First-principles data

GFN1-xTB (tight binding) gives Ga2Al2BP5 (R3m) a compression modulus of 81 GPa.
CHGNet 0.3.0 (machine-learned potential) predicts that B2 IrAl (Pm-3m) has a compression modulus of 224 GPa.
PET-OMAD-S (machine-learned potential) predicts that TaNb2P3 (P-3m1) has a compression modulus of 182 GPa.
PW91 predicts that In3AlAs3Bi (Amm2) has a compression modulus of 46 GPa.
MACE-MPA-0 (machine-learned potential) gives Hf5NbN6 (P-3m1) a compression modulus of 281 GPa.
DFT-PBE predicts that AgPO3 (silver metaphosphate) (Fd-3m) has a compression modulus of 198 GPa.
PET-MAD-S 1.6 (machine-learned potential) predicts that WTi2V2C5 (R3m) has a compression modulus of 254 GPa.
GFN1-xTB (tight binding) predicts that InAl2P2As (I-4m2) has a compression modulus of 69 GPa.
SevenNet-0 (machine-learned potential) predicts that Ba4Sn3PbO12 (Im-3m) has a compression modulus of 124 GPa.
vdW-DF-cx predicts that B2 ZrRu (Pm-3m) has a compression modulus of 198 GPa.
SevenNet-l3i5 (machine-learned potential) predicts that AuCu5Sn6 (C2/m) has a compression modulus of 73 GPa.
PET-OMat-S (machine-learned potential) predicts that Nb6PtPd (P4/mmm) has a compression modulus of 184 GPa.